First-principles data

## adsorbed cyclo[CH2CH2CH2CH2CH2] on the Al-terminated θ-CuAl2(001) surface
rev-vdW-DF2 results
longest carbon-carbon bond length in the adsorbate: 1.55 Å